First-principles data

Compound  Symmetry  Case  Functional  Remark  Result
α-cristobalite SiO2(101) with 4.9 Q3 silanols (single Si-OH) per nm²  -  reaction O-H* + YCp3 → O-Y(C5H5)2* + CpH (first ligand exchange), 1.63 nm² supercell  HSE06-D3(BJ)//r2SCAN+rVV10  r2SCAN+rVV10 missed its lab check on barriers  activation energy from the adsorbed state 0.72 eV; E_TS − E(separated reactants) -0.77 eV; reverse barrier from the adsorbed products 0.74 eV; overall activation energy, largest rise from any state to a later one, with desorption included 0.72 eV
YZnSn  P63/mmc  r2SCAN structure  r2SCAN with spin–orbit coupling + Boltzmann transport with a constant mean free path  the same calculation in r2SCAN missed its lab check  initial slope dρ_H/dB of the ordinary Hall resistivity for B ∥ a at 295 K (negative if electron-like) -22.9 ×10⁻¹⁰ m³/C; ordinary part of the weak-field Hall coefficient at 295 K for H//c (R_H < 0 if electron-like) 1.45 ×10⁻¹⁰ m³/C; orientation-averaged normal Hall coefficient at 295 K (low field, negative for n-type conduction) -14.8 ×10⁻¹⁰ m³/C
rearranged OH-terminated amorphous Ta2O5 after adsorption of 1.6 HF/nm²  -  1.27 nm² supercell  RPBE//r2SCAN+rVV10  one patch of a glass that a learned potential made  change in vacuum level on surface modification, aligned to the potential in the slab interior 0.51 eV
TiN(111) capped with a complete F layer in place of the next N layer  -  reaction F* + SiMe3(NMe2) → NMe2* + SiMe3F (SiMe3(NMe2) = (dimethylamino)trimethylsilane), surface cell area 0.93 nm², p = 10 Pa  transition-state theory on r2SCAN+rVV10  this method missed its lab check on sticking probabilities; a higher saddle may lie on the way; a structure isn't fully relaxed  Arrhenius E_a of the reaction from the adsorbed state at 250 °C 2.83 eV; log10 of the first-order pre-exponential factor for reaction of the adsorbed species in s⁻¹ at 250 °C 8.8; base-10 logarithm of the unimolecular rate constant from the adsorbed state in s⁻¹ at 250 °C -18.4; log10 of the reaction probability per impingement at T = 250 °C -31.3
aqueous reaction Si(OH)3-OH + HF2⁻ (Si–O bond scission)  -  1 further explicit water, etchant at 1 mol/L, associative path  ωB97M-V/SMD//B3LYP-D4  this method missed its lab check; with so few waters the separated reactants lie too high, so the etchant seems too reactive  electronic complexation energy (reactant complex minus separated reactants) -54.8 kJ mol⁻¹; electronic energy of the first saddle point (Si–F bond formation) measured from the separated reactants -19.6 kJ mol⁻¹; electronic energy of the intermediate (IM, adduct) relative to the separated-reactant asymptote -45.6 kJ mol⁻¹; electronic energy ΔE_el of the second TS (H transfer with rupture of the Si–O bond) referenced to the infinitely separated reactants -41.0 kJ mol⁻¹; electronic energy of the product complex relative to the isolated reactants -69.6 kJ mol⁻¹
(-111)-oriented monoclinic HfO2 after surface hydroxylation (2.3 × 10¹⁴ terminal and 2.3 × 10¹⁴ bridging OH groups/cm²)  -  Cl atom (in Cl3Si; bonded to Si, and to Hf of the surface; one of 2 alike) of the adsorbed product of the step O-H* + SiCl4 → O-SiCl3* + HCl, surface coverage 0.76 nm⁻²  r2SCAN ΔSCF on r2SCAN+rVV10 geometries  not checked against measurements; the product may have lower forms  chemical shift ΔE_b of the chlorine 2p3/2 binding energy relative to chlorine bonded to silicon in SiCl4 vapour -2.31 eV; Cl 2p3/2 initial-state shift vs. Si-bound Cl in SiCl4(g) -0.80 eV; final-state effect on the Cl 2p3/2 core-electron binding energy shift from Cl bonded to Si in gaseous SiCl4 -1.51 eV
α-aluminium oxide  -  P-on-Al substitution, q = -2, with off-site relaxation of the phosphorus atom  r2SCAN + T-matrix  not checked against measurements; the defect's scattering is probably a little low; a weak resonance can come from the cell's size  frequency of resonant phonon scattering 3.6 THz
gaseous AlH(NHtBu)  -  name: (tert-butylamido)hydridoaluminium  binary-encounter-Bethe (BEB) theory on Hartree-Fock orbitals with an ωB97M-V threshold  not checked against measurements  electron-impact TICS at 8 eV 0.183 Å²; electron-impact TICS at 10 eV 0.670 Å²; electron-impact TICS at 12 eV 1.32 Å²; electron-impact TICS at 15 eV 2.85 Å²; electron-impact TICS at 20 eV 6.49 Å²; electron-impact TICS at 30 eV 11.6 Å²
amorphous 1:3:6 indium-gallium-zinc oxide  -  O atom (bonded to 1 In and 3 Zn; 2.71 Å from the defect) at an O vacancy holding one H (charge +1; as H on metal; the missing O was bonded to 1 Ga and 3 Zn; nearest metals Zn at 1.7 Å, Zn at 1.9 Å, Zn at 2.2 Å, Ga at 2.9 Å and Zn at 2.9 Å)  r2SCAN  such values missed their lab check; a learned potential made the glass  C_Q (e²qQ/h) of ¹⁷O 1.56 MHz; quadrupolar asymmetry 0.56
diamond cubic Si  Fd-3m  C on Si's site next to interstitial H, charge 0, C3v symmetry, local vibrational mode: the highest of 4, mainly a stretch of C-H  PBEsol at r2SCAN's lattice  -  ω_harm (64-site cell, 1 k-point) 2477 cm^-1
clean Ru(0001) surface  -  reaction Ru(dmpd)2 → C14H21Ru* + H* (by C-H scission; Ru(dmpd)2 = bis(2,4-dimethylpentadienyl)ruthenium) at a full inhibitor layer of acetic acid (bound by AcOH → C2H3O2* + ½ H2; 7.6 per nm²), less one molecule per cell,, surface cell area 1.57 nm², p = 10 Pa  transition-state theory on r2SCAN+rVV10  not checked against measurements; a product has no bond to the surface, and might desorb; with estimated vibrations  log10 k_r (reverse reaction, k_r in s⁻¹) at 250 °C 2.3
gas-phase N2 elimination from W(N2)⁺ leaving bare W⁺  -  -  ωB97M-V//ωB97X-D3(BJ)  not checked against measurements; includes a large, rough spin-orbit shift  dissociation energy at 0 K 1.21 eV